crystal & space group & method & volume [Å³/atom] \\
\hline
Ba2Ag3Cd & Imm2 & r2SCAN meta-GGA & 30.9 \\